DFT results

| compound | system | method | remark | ¹⁷O QCC (C_Q) [MHz] |
|---|---|---|---|---|
| amorphous In-Ga-Zn oxide (In:Ga:Zn = 1:4:1) | O atom (bonded to 1 In, 1 Ga and 2 Zn; 2.96 Å from the defect) at an O vacancy holding two H (charge 0; as two H on metals; the missing O was bonded to 3 Ga; nearest metals Ga at 2.1 Å, Ga at 2.3 Å, Ga at 2.9 Å, Zn at 3.0 Å and Ga at 3.2 Å) | HSE06 on r2SCAN geometries | such values missed their lab check; a learned potential made the glass; includes a lasting rearrangement of the glass; the sign means little, as η is near 1 | -2.65 |